Calculated properties

With rSCAN, we obtain for ScRuNiZn (space group Pmmm, no. 47) a volume of 14.0 Å³/atom.
With r2SCAN-L, we obtain for Ti3HfC2N2 (space group Cmmm, no. 65) a volume of 10.4 Å³/atom.